Computed values

r²SCAN run on Mg2Ni3As (space group P63/mmc) finished: a = 4.976 Å, c = 7.483 Å